Simulation summary

a bilayer of α-In2Se3-type In2S3 (fourfold side down) sliding from AbBcA BcCaB to AbBcA CaAbC stacking (sites lettered from the bottom, anions in capitals) was studied in rev-vdW-DF2 (remark: not checked against measurements; rough, as the gap is nearly or fully closed; a layer's own planes slip at some shifts, so it may keep its form only by symmetry; sensitive to the choice of valence shells; a change to the β form may be easier than sliding), where its sliding barrier (out of AbBcA BcCaB stacking) equals 23.49 meV per unit cell, its sliding barrier per area (out of AbBcA BcCaB stacking) equals 1.792 meV/Å² and its sliding barrier (out of AbBcA CaAbC stacking) equals 18.49 meV per unit cell.

Within RPBE on rescaled r2SCAN geometries, the C-O pair, with C interstitial and O substituting off-center for Ir, in iridium in #225 (108-site supercell, 1.30 Å apart, sharing no host neighbours, C beside 4 Ir, O beside 8 Ir) (remark: not checked against measurements; may include binding to the vacancy beside O; the interaction reaches far, so further shells and periodic images may matter) is found to have a binding energy of the complex (positive if association is favoured) of 1.088 eV.

Within PBE0-D3(BJ)//ωB97X-D3(BJ), the gas-phase dissociative ionization e⁻ + CBrI2 → CI2 + Br⁺ + 2 e⁻ (remark: not checked against measurements) is found to have a thermodynamic threshold (T = 0 K) of 14.40 eV.

Within HSE, a Cu substitutional on Hf in monoclinic hafnium dioxide (net spin 1 μB at charge 0 and 2 μB at charge -1, in a metastable form at charge 0) (remark: the same atoms are lower as another defect; may be a broken-symmetry spin state; the spin is unsure; the host also self-traps holes; from an extrapolated curve; such barriers missed their lab check, and real ones can be far lower) is found to have a classical thermal barrier for hole capture from the 1D configuration-coordinate model, starting charge state -1 of 0.03 eV and a non-radiative hole-capture barrier by Marcus theory, starting from charge state -1 of 0.04 eV.

A vacancy of Si in Si2N2O in Cmc21 (charge 0) was studied in r²SCAN (remark: such values missed their lab check; the frozen core may make Si's shifts 10 to 20% too large), where its initial-state Si 2p core-level binding energy shift relative to the pristine crystal for an atom 2.1 Å from the defect center equals 0.02 eV, its initial-state Si 2p core-level binding energy shift relative to the pristine crystal for an atom 2.2 Å from the defect center equals -0.05 eV, its initial-state Si 2p core-level binding energy shift relative to the pristine crystal for an atom 2.8 Å from the defect center equals 0.51 eV, its initial-state Si 2p core-level binding energy shift relative to the pristine crystal for an atom 2.9 Å from the defect center equals 0.63 eV, its silicon 2p initial-state core-level shift (CLS) in binding energy with respect to the pristine crystal, for the one atom with the lower value among 2 inequivalent types 3.6 Å from the center of the defect equals 0.39 eV and its Si 2p BE shift vs. defect-free bulk in the initial-state approximation (single atom 3.6 Å from the defect centre, higher-valued of 2 environments at this distance) equals 0.47 eV.

interstitial O in amorphous In-Ga-Zn-O with an In:Ga:Zn atomic ratio of 1:1:2 (at a site where it rests at charge 0 as a peroxide ion, with O bonded to Zn at 2.01 Å, In at 2.17 Å, and O bonded to Zn at 1.97 Å, In at 2.29 Å, Fermi level at the conduction band minimum, against ½O2) was studied in DD-PBE0 (remark: a learned potential made the glass; not checked against measurements, and a related check on crystals missed; one site in one model; includes a lasting rearrangement of the glass), where its defect formation energy, q = -2 equals -2.12 eV.

Within LDA, few-layer WSe2 (5 layers, AbA BcB AbA BaB AbA stacking order) (sites lettered from the bottom, anions in capitals) (remark: not checked against measurements) is found to have a change in average atomic-site electrostatic potential from layer 1 to layer 2 (numbered from the bottom up) of -49.4 mV, a change in average atomic-site electrostatic potential from layer 2 to layer 3 (numbered from the bottom up) of 61.3 mV, a change in average atomic-site electrostatic potential from layer 3 to layer 4 (numbered from the bottom up) of 1.1 mV and a change in average atomic-site electrostatic potential from layer 4 to layer 5 (numbered from the bottom up) of -13.1 mV.

Within optB88-vdW//PBE0-D3(BJ), the gas-phase reaction Al(EtCp) → Al(CH3) + cyclo[C(CH2)CHCHCHCH] (remark: the same calculation in ωB97M-V missed its lab check on main-group barriers; the saddle lies below the separated products) is found to have a transition-state enthalpy relative to reactants at 298 K, one step of 221.4 kJ/mol.

Within PBEsol on HSE06 geometries, a N–Pt defect pair (N_{Si}–Pt_{Si}) in c-silicon (charge 0, spin 1/2, about C1 symmetry, nucleus: Si with 4 Si at 2.35 to 2.36 Å, 5.98 Å from the atom with the most spin) (remark: this charge is never the stable one; the isotropic part lacks core polarization) is found to have an isotropic part of the ²⁹Si hyperfine tensor of -30.4 MHz and an anisotropic ²⁹Si hyperfine constant b (A∥ = a + 2b) of -3.66 MHz.

Within r2SCAN + T-matrix and Boltzmann transport, a Ca substitutional on Si in 4H-silicon carbide (4H polytype, quasi-cubic (k) Si site, charge +1, 3 unpaired electrons, no free-carrier scattering, 1e20 defects/cm³, 300 K, relaxation-time approximation) (remark: this method missed its lab check on dopants that give free carriers; the defect's scattering is probably a little low; leaves out scattering by the defect's spin or reorientation) is found to have a phonon frequency f_50 at 50% of the accumulated κ_ph of 2.6 THz and a MFP below which phonons contribute 50% of the lattice thermal conductivity of 1100 nm.

Within PBE0-D3(BJ)/SMD//B3LYP-D4, the aqueous oxidation of the Si-Sn bond of SiH3-SnH3 (a cluster model of SiGeSn) by HO2⁻ (3 further explicit waters, etchant at 1 mol/L, multistep oxidation) (remark: this method missed its lab check; the change with temperature is unreliable) is found to have a log10 of the per-bond transition state theory rate in s⁻¹ at 80 °C in 1 M etchant of 6.2.

Within PBEsol on r2SCAN+rVV10 geometries, Ruddlesden-Popper Sr2TiO4 with 2 Hf for Ti in 4 formula units (lowest arrangement found, stress-free, space group P21/c, the ideal Ruddlesden-Popper cell's axes a ≤ b) (remark: not checked against measurements) is found to have an average Born effective charge of Ti along the a axis of 6.28 e, an average Born effective charge of Ti along the b axis of 6.28 e, an avg. Ti Born effective charge (BEC, cc component) of 5.36 e, an average Born effective charge of O along the a axis of -2.75 e, an average Born effective charge of O along the b axis of -2.75 e and an avg. O Born effective charge (BEC, cc component) of -2.64 e.